Within rev-vdW-DF2, Mo2Te3S (Cm, no. 8) is found to have a harmonic average of the effective mass of holes over crystal directions of 1.825 m0 and an enthalpy of mixing ΔH_mix from the R3m end members MoS2 and MoTe2 of 19.36 meV per atom. Within rev-vdW-DF2, HfSe2I2 (P-1) is found to have a harmonic average of the effective mass of holes over crystal directions of 0.903 m0.